DFT results

Task: estimate the PBEsol result for Mg6Pd2Cu (P-3m1).
Answer: density of states within about 0.2 eV of the Fermi energy 0.362 states/eV per atom

Task: estimate the MS2 result for Ag2CuAsTe4 (I-4) (remark: doubtful: it includes the strain energy of another functional's geometry).
Answer: formation energy 0.04 eV atom⁻¹